Computed values

| Formula | Case | Method | Remark | Result |
|---|---|---|---|---|
| Zn at the (11-22)[1-100] symmetric tilt grain boundary in hcp Ru | substituting for Ru, 4.23 solute atoms per nm² | r²SCAN | - | shortest Zn-Ru distance 2.64 Å; Bader charge of the Zn solute 0.33 e; expansion normal to the boundary, relative to the clean one -0.01 Å |
| the gas-phase dissociative electron attachment e⁻ + W(NMe2) → W + NMe2⁻ | - | PBE0-D3(BJ)//ωB97X-D3(BJ) | not checked against measurements; includes a large, rough spin-orbit shift; a ground state's spin is unsure | thermochemical threshold energy at 0 K 2.74 eV |
| reaction CHOH(a) → COH(a) + H(a) on PtSi(011), Si termination, b < a < c axis convention | - | RPBE//rev-vdW-DF2 | not checked against measurements; the surface itself rearranges | reaction energy (each species adsorbed separately) 0.37 eV |
| reaction Mo((CH3)3CNH)(NH2)* + H* → Mo(NH2)* + (CH3)3CNH2* on Mo/N-terminated β-Mo2N(001) | - | harmonic transition-state theory on rev-vdW-DF2 | this method missed its lab check on barriers; the program warned about an electronic state; only an estimate, as no saddle converged | log10 of the forward rate constant in s⁻¹ (200 °C, per site at unit coverages) -7.3; log10 of the forward rate constant in s⁻¹ (300 °C, per site at unit coverages) -3.7; log10 of the forward rate constant in s⁻¹ (400 °C, per site at unit coverages) -1.2 |
| amorphous InGaZnO4 | Ga atom (bonded to 4 O; 3.73 Å from the defect) at an O vacancy holding one H (charge -1; as H on metal; the missing O was bonded to 2 In, 1 Ga and 1 Zn; nearest metals Zn at 1.6 Å, Ga at 2.2 Å, In at 2.4 Å, Ga at 3.1 Å and In at 3.3 Å) | r²SCAN | such values missed their lab check; a learned potential made the glass; metals trap two of the electrons, and in HSE06 such forms are almost never as stable as charge +1 | quadrupole coupling C_Q of ⁷¹Ga 21.2 MHz; field-gradient asymmetry η 0.77 |
| gas-phase abstraction Ir(EtCp)(chd) + CH3 → Ir(cyclo[C(CH2CH2)CHCHCHCH])(chd) + CH4 | chd: 1,3-cyclohexadiene | ωB97X-D3(BJ) | - | C-H distance (reacting bond in the first reactant) 1.10 Å; C-H Mayer bond order (reacting bond in the first reactant) 0.97; Hirshfeld charge on the Ir in the first reactant 0.15 e; Hirshfeld charge on the C at the reaction site in the first reactant -0.12 e |
| amorphous In-Ga-Zn-O (In:Ga:Zn = 5:1:3) | O atom (bonded to 2 In and 2 Zn; 3.31 Å from the defect) at an O vacancy (charge 0; the missing O was bonded to 2 In, 1 Ga and 1 Zn; nearest metals Ga at 1.8 Å, In at 2.1 Å, In at 2.1 Å, Zn at 2.5 Å and Ga at 3.5 Å) | r²SCAN | not checked against measurements; a learned potential made the glass; with the core hole its sign may differ | initial-state O 1s binding-energy shift (relative to its element's mean in the defect-free film) -0.50 eV; initial-state O 1s binding-energy shift (relative to the same atom without the defect) -0.10 eV |
| amorphous In-Ga-Zn-O (In:Ga:Zn = 4:1:1) | H atom (neighbours Zn at 1.65 Å (which has 3 O), Ga at 1.74 Å (4 O); nearest O at 2.40 and 2.57 Å) at interstitial H (charge -1; as H on metal; nearest metals Zn at 1.7 Å, Ga at 1.7 Å, Zn at 2.3 Å, Zn at 2.7 Å and Ga at 3.1 Å) | HSE06 on r2SCAN geometries | such values missed their lab check, which had only other elements; a learned potential made the glass; usually not the lowest form at this charge | quadrupole coupling C_Q of ²H 0.057 MHz; field-gradient asymmetry η 0.66 |